Compound, Case, Method, Remark, Bader charge of O (ground state) [e], "Bader charge of O (with the core hole, counting its charge) [e]"
amorphous SiO2 with 4.1 OH groups/nm², "surface O atom (bonded to H and Si, and to Ti of the adsorbate; donating an H bond to O; 0.6 Å below the adsorbate-free surface's top heavy atom) beside intact adsorbed TiF4, adsorbate coverage of 0.69 per nm²", r²SCAN on r²SCAN+rVV10 geometries, "one small patch, and a learned potential made the glass; the surface is metastable, as it has a lower form", -1.51, -0.88
"hydroxylated monoclinic HfO2(-111) surface (2.3 terminal OH/nm², 2.3 bridging OH/nm²)", "surface O atom (bonded to Hf, and to Hf of the adsorbate; 0.1 Å above the adsorbate-free surface's top heavy atom) beside the adsorbed product of the step O-H* + O-Hf(OH)3* → (O)2Hf(OH)2* + H2O (earlier: HfCl4 binds at O-H and loses Cl as HCl, then H2O replaces the grafted group's Cl with OH, releasing HCl (three times)), adsorbate coverage of 0.76 per nm²", r²SCAN on r²SCAN+rVV10 geometries, the product may have lower forms, -1.24, -0.73